DFT results

transition-state theory on RPBE with r2SCAN+rVV10's prefactor run on Cu/Ru(0001) (single adatom, 1.5% biaxial compression) (remark: not checked against measurements) finished: hopping rate per path in the easiest direction at 25 °C = 5.1e+10 s⁻¹
RPBE ΔSCF on r2SCAN+rVV10 geometries run on bare NiAl (110) substrate, S atom (bonded to 2 C, and to Ni of the surface) of intact adsorbed thiophene, adsorbed at a surface density of 1.08 × 10¹⁴ per cm² (remark: its lab check passed, but had no case like this) finished: S 2p3/2 XPS peak position on a Fermi-referenced binding-energy scale calibrated with one measured line = 163.19 eV
PBEsol run on otherwise H-covered Ge(110), band of the bend of GeH bonded to three Ge (2 modes per cell) at the reacting site after the step SiH3* → SiH* + H2(g) (at two bonded surface atoms (Ge-SiH3 and Ge-H)), 1.4 nm² cell (remark: not checked against measurements; the product may have lower forms) finished: infrared intensity per cell for polarization perpendicular to the surface = 0.9 km/mol
HSE06 run on interstitial O in non-crystalline InGaZnO4, at a site where it rests at charge 0 as a peroxide ion, with O bonded to Ga at 1.86 Å, Ga at 2.25 Å, and O bonded to Zn at 1.92 Å, Fermi level at the conduction band minimum, against ½O2 (remark: a learned potential made the glass; not checked against measurements, and a related check on crystals missed; one site in one model; includes a lasting rearrangement of the glass) finished: defect formation energy E^f[X^q] for q = 0 = 1.05 eV, defect formation energy E^f[X^q] for q = -2 = -1.49 eV
r2SCAN run on polar orthorhombic (Pca21) ZrO2 with In on 6.25% of the cation sites and compensating vacancies on 1.56% of the O sites, stress-free, one quasi-random Zr30In2O63 cell, uniform polarization reversal with oxygen crossing the cation planes, through Pbcm (remark: not checked against measurements) finished: energy barrier for polarization reversal = 155.3 meV per formula unit, energy difference between the reversed and initial states at fixed dopant positions = 11.0 meV per formula unit, Ps = ΔP/2 along the c axis = 68.4 μC/cm²
optB88-vdW//r2SCAN+rVV10 run on clean Mo(110), reaction C5H9O* → C4H9* + CO* at a full inhibitor layer of pivalic acid (bound by tBuCOOH → C5H9O* + O* + ½ H2; 2.6 per nm²), 1.54 nm² supercell (remark: r2SCAN+rVV10 missed its lab check on layers' densities and losses) finished: barrier height = 1.77 eV
HSE06 (relaxed in HSE06) run on self-trapped holes (a peroxide at charge +2) in amorphous Ga-Zn oxide (Ga:Zn = 1:1), on atoms within a few Å of an O site at the top of the valence band, originally bonded to Zn at 1.91 Å, Zn at 1.99 Å, Zn at 2.02 Å, Zn at 2.05 Å, Fermi level at the conduction band minimum, against the perfect film (remark: a learned potential made the glass; not checked against measurements, and a related check on crystals missed; one site in one model) finished: defect formation energy E^f[X^q] for q = +2 = 4.88 eV
rev-vdW-DF2 run on (0001) surface of β-Si3N4 bearing 6.0 NH2 and 6.0 NH per square nanometer, band of the antisymmetric N-C stretch of CH3 bonded to N (mixed with the skeletal bend at Si bonded to two C and two N; rock of CH3 bonded to N; one mode per cell) at the reacting site after the step N-H* + SiMe3(NMe2) → N-SiMe2(NMe2)* + CH4, cell area 1.5 nm² (remark: such values missed their lab check in r2SCAN+rVV10; the product may have lower forms) finished: harmonic frequency ω = 1160 cm-1
r2SCAN on HSE06 geometries run on diamond cubic Si (Fd-3m), Pd on Si's site next to interstitial H, charge 0, spin 1/2, about C1 symmetry, nucleus: Pd with 1 H at 1.66 Å and 4 Si at 2.33 to 2.44 Å, part of the defect, 2.41 Å from the atom with the most spin finished: spin density integrated over the atom's Voronoi cell = 0.174 electrons
rev-vdW-DF2//r2SCAN+rVV10 run on OH-covered Cu2O(100) (5.6 bridging OH per nm²), a model for native Cu oxide, reaction HfCp2Me2 → Hf(C5H5)2Me* + Me* (with one of the surface's OH pulled off it and onto the Hf in the product's settled form, so that the unit has no bond to the surface; HfCp2Me2 = bis(cyclopentadienyl)dimethylhafnium), 1.43 nm² supercell (remark: r2SCAN+rVV10 missed its lab check on barriers) finished: barrier height measured from the adsorbed state = 1.03 eV, apparent barrier (transition state vs. separated reactants) = 0.28 eV
HSE06 run on Nb2InC MAX phase (P63/mmc), r2SCAN structure finished: ballistic conductance per unit area across the (0001) plane = 0.381 ×10¹⁵ S/m², ballistic conductance per unit area across the (10-10) plane = 0.546 ×10¹⁵ S/m², ballistic conductance per unit area across the (11-20) plane = 0.541 ×10¹⁵ S/m², ballistic conductance per unit area across the (10-11) plane = 0.544 ×10¹⁵ S/m²
optB88-vdW//rev-vdW-DF2 run on dissociation of SiClN(C(CH3)(NCH3))(CH3)* into SiN(C(CH3)(NCH3))(CH3)* and Cl* on Co/Si-terminated CoSi(100) (remark: the same calculation in rev-vdW-DF2 missed its lab check) finished: activation energy (Ea) relative to the adsorbed reactant state = 0.24 eV
r2SCAN+rVV10 run on short-circuited TiC(111)/Hf0.5Zr0.5O2(001)/TiC(111) capacitor with a polar Pca2_1 film and Ti-terminated electrodes, 8 cation planes thick, ordered alloy, rock-salt TiC strained to fit the film, abrupt single-domain model, polarization counted from cubic fluorite, planes counted from the interface that the polarization points away from (remark: not checked against measurements; the film became distorted at an interface) finished: cation ⟨q_Bader⟩ in cation layer 1 = 2.19 e, cation ⟨q_Bader⟩ in cation layer 2 = 2.67 e, cation ⟨q_Bader⟩ in cation layer 3 = 2.67 e, cation ⟨q_Bader⟩ in cation layer 4 = 2.67 e, cation ⟨q_Bader⟩ in cation layer 5 = 2.67 e, cation ⟨q_Bader⟩ in cation layer 6 = 2.63 e
r2SCAN+rVV10 run on Cl-covered GaAs(110) at a coverage of 5.9 Cl atoms/nm², starting from the clean surface, 1.35 nm² surface cell (remark: a rebuilt layer, which a real surface needn't reach; this method missed its lab check on level shifts) finished: surface-modification-induced change in vacuum level relative to the electrostatic potential at the slab center = 1.33 eV
rev-vdW-DF2 run on reaction Ir(C2H4)2(Cp)* + H* → Ir(C2H4)2* + CpH* on Ir(211) (remark: this method missed its lab check; the path may rise further; a lower path, on which other bonds change too, may exist; only an estimate, as no saddle converged) finished: transition-state energy relative to the separately adsorbed reactants = 1.03 eV
r2SCAN+rVV10 run on polar o-phase (Pca21) HfO2 (101) film with 8 layers of metal ions and vacuum on both sides, [001] polar axis, adsorbate-free, equilibrium in-plane lattice, areas and face polarity taken before relaxation (remark: not checked against measurements; the film left that phase as it relaxed, and what it became depends on the search) finished: average nearest-neighbour bond length in cation plane 7 starting from the polarisation's positive face = 2.121 Å, average nearest-neighbour bond length in cation plane 8 starting from the polarisation's positive face = 2.064 Å
rev-vdW-DF2//r2SCAN+rVV10 run on hydroxylated α-cristobalite SiO2(101) with 4.9 single silanols per nm², reaction O-SiMe2(NMe2)* + H → O-SiMe2(NMeCH2)* + H2 (hydrogen abstraction by a radical; following O-H* + SiMe2(NMe2)2 → O-SiMe2(NMe2)* + HNMe2; the grafted Si is bonded to one O of the surface), 1.63 nm² surface cell (remark: not checked against measurements) finished: ΔE‡ (from the adsorbed state) = -0.01 eV, apparent activation energy (TS relative to the separated reactants) = -0.07 eV, reverse activation barrier measured from the adsorbed final state = 0.47 eV, energetic span of the reaction path, desorption included (largest rise from any state to a later one) = 0.04 eV
r2SCAN run on an O vacancy in a stack of amorphous HfO2 between TiN(111) electrodes with 5.2 more O per nm², 9.4 Å from the electrode's outer plane at interface 1, in the amorphous HfO2, at a site bonded to 4 Hf, 8.6×10¹³ per cm² (remark: one site in one model; includes a wider rearrangement of the stack; not checked against measurements) finished: formation energy at the metal gate Fermi level, chemical potential from O2 molecules = 4.26 eV, scavenging energy for moving this site's O to an interstitial site inside the electrode (negative = favourable) = 5.35 eV, O scavenging energy, site to pre-existing electrode N vacancy (negative if favorable) = -0.63 eV, segregation energy of this site's O to the nearer interface (negative = segregation favored) = -1.49 eV
optB88-vdW//rev-vdW-DF2 run on HfI2 on Hf/N-terminated HfN(100) (remark: the same calculation in rev-vdW-DF2 missed its lab check) finished: formation energy (reference species: Hf(s), HI(g), H2(g)) = -4.41 eV
HSE06 run on 3C-SiC (F-43m), Mo on Si's site, in its lowest form at each charge (remark: not checked against measurements) finished: Fermi level above EV at which the stable charge state changes between +2 and +1, for a hydrostatic volume change of -1.5% = 0.643 eV, Fermi level above EV at which the stable charge state changes between +2 and +1, for a hydrostatic volume change of +1.5% = 0.601 eV, (+2/+1) transition level above the valence band maximum under -2% biaxial (001) in-plane strain, for the lowest-energy orientation = 0.507 eV, (+2/+1) transition level above the valence band maximum under +2% biaxial (001) in-plane strain, for the lowest-energy orientation = 0.389 eV, ε(+2/+1) − E_VBM for the lowest-energy orientation under [110] uniaxial stress at -1% strain = 0.544 eV, ε(+2/+1) − E_VBM for the lowest-energy orientation under [110] uniaxial stress at +1% strain = 0.562 eV
r2SCAN+rVV10 run on isolated slab with 6 metal-atom layers built from bulk P21/c Hf0.5Zr0.5O2 in the (100) orientation, alternating planes of hafnium and zirconium, subjected to a biaxial strain of -1.5%, pristine surfaces (remark: not checked against measurements) finished: surface energy σ (mean of both faces, relative to the equally strained crystal) = 2.12 J m-2, E − E_bulk(monoclinic P21/c, unstrained) = 606.7 meV per cation, total energy of the uncleaved crystal at matching strain relative to that of undeformed monoclinic bulk (space group P21/c) = 19.3 meV per cation, absolute electrostatic potential energy difference between the vacuum regions on either side of the slab = 0.00 eV
ωB97M-V//ωB97X-D3(BJ) run on gaseous CrO2Br, name: bromodioxochromium (remark: not checked against measurements) finished: EA_v = 3.29 eV, adiabatic electron affinity (AEA) = 3.69 eV
r2SCAN-D4//ωB97X-D3(BJ) run on gas-phase dissociative ionization e⁻ + Zn(nBu) → Zn⁺ + nBu + 2 e⁻ (remark: not checked against measurements) finished: minimum energy thermochemically required for the reaction at 0 K = 9.93 eV
HISS run on single oxygen vacancy with an added NH unit near the amorphous Al2O3/amorphous In3GaZn2O8 heterointerface, 0.4 Å from interface 1 on the amorphous Al2O3 side (remark: one site in one model; shallow levels aren't counted) finished: most stable charge state over the full EF range of the a-In3GaZn2O8 bandgap = 0.00 e